First-principles data

crystal	symmetry	case	method	remark	ionization energy [eV]
FrNa2AsS4	I-42m	(100) surface, 10.8 Å film	HSE06	-	6.15
(101̄0)-oriented BaMnP₂Se₈ surface	P3̄, No. 147	10.5 Å thick layer	HSE12s	-	6.19
(100)-oriented LaCuO₃ surface	P2₁/c, No. 14	12.8 Å thick layer	r²SCAN+D4	-	4.44
stannite Cu2CdSiTe4	I-42m	(100) surface, 15.2 Å film	r2SCAN	-	5.42
(100)-oriented ordered Rb₀.₅Li₀.₅Br surface	Immm, No. 71	10.7 Å thick layer	r2SCAN	-	6.15
(100)-oriented CaRuGa₂ surface	Pnma, No. 62	7.3 Å thick layer	HSE06	-	4.27
(100)-oriented GaAl₂BN₄ surface	I4̄, No. 82	10.6 Å thick layer	PBEsol+D3	doubtful: a missing or small moment may come from starting with too little spin, or none	5.80
ScOCl (scandium oxide chloride)	-	substitutional Te on the Cl site in a sheet, substitution level 1/8	HISS	doubtful	7.31